DFT results

With HSE, we obtain for LiTl2TiCl6 in P-3m1 an a of 7.116 Å, a length of lattice vector c of 6.119 Å, a calculated density of 4.184 g cm⁻³, a mean nearest-neighbour distance of 2.616 Å and a smallest interatomic separation of 2.420 Å.
With HSE, we obtain for Al3 As3 Ga1 Sb1 in No. 156 an a of 4.092 Å, a length of lattice vector c of 13.50 Å, a calculated density of 4.217 g cm⁻³, a mean nearest-neighbour distance of 2.488 Å and a smallest interatomic separation of 2.467 Å.
With r²SCAN, we obtain for Li_Zn in Al2 Ni2 Zn1 in No. 127 (dopant: Li, 12.5%) an a of 6.713 Å, a length of lattice vector c of 2.825 Å, an average distance from the impurity site to the 14 nearest atoms of 2.820 Å and a ΔV_atom/V_atom of 0.000 %.
With r²SCAN, we obtain for Cd substituting for Hg (2-fold site) in Hg3PI3 in Pm (1 in 12) an a of 7.490 Å, a b-axis lattice constant of 4.533 Å, a length of lattice vector c of 7.547 Å, an avg. dopant–NN distance of 2.539 Å and a ΔV_atom/V_atom of 0.135 %.